DFT results

DFT (r2SCAN) run on (1 0 0) NaGaO2 surface (space group Pna21) finished: χ (semilocal DFT) = 2.89 eV, depth of the valence band maximum below the vacuum level in semilocal DFT = 6.45 eV
r2SCAN+rVV10 run on (1 0 1) Zn2GeSe4 surface (space group I-42m) finished: χ (semilocal DFT) = 4.13 eV, depth of the valence band maximum below the vacuum level in semilocal DFT = 6.11 eV
r2SCAN+rVV10 run on Ta9O21(PO4) (space group I-4), (1 2 0) facet (remark: about 2.4 eV less on a face of like energy; a learned potential puts a cut that couldn't be used 0.17 J/m² lower) finished: χ (semilocal DFT) = 4.95 eV, depth of the valence band maximum below the vacuum level in semilocal DFT = 8.27 eV
r2SCAN+rVV10 run on (1 0 2) BaCdAsH surface (space group P4/nmm) finished: χ (semilocal DFT) = 2.83 eV, depth of the valence band maximum below the vacuum level in semilocal DFT = 3.84 eV
r2SCAN+rVV10 run on (0 1 1) Sc2TeS2 surface (space group Immm) finished: χ (semilocal DFT) = 4.55 eV, depth of the valence band maximum below the vacuum level in semilocal DFT = 5.61 eV
r2SCAN+rVV10 run on (1 1 0) BN surface (space group F-43m) (remark: about 0.6 eV less on a face of like energy) finished: χ (semilocal DFT) = 2.29 eV, depth of the valence band maximum below the vacuum level in semilocal DFT = 7.25 eV; vs measured: BN (cubic, F-43m): electron affinity -0.3 eV
r2SCAN+rVV10 run on Ba4Nb6O19 (space group I23), (211) surface (remark: from the mean of two faces 1.6 eV apart; the crystal distorts in a learned potential) finished: χ (semilocal DFT) = 4.68 eV, depth of the valence band maximum below the vacuum level in semilocal DFT = 6.36 eV
r2SCAN+rVV10 run on (0 1 0) K2LiAlP2 surface (space group Ibam) finished: χ (semilocal DFT) = -0.41 eV, depth of the valence band maximum below the vacuum level in semilocal DFT = 1.87 eV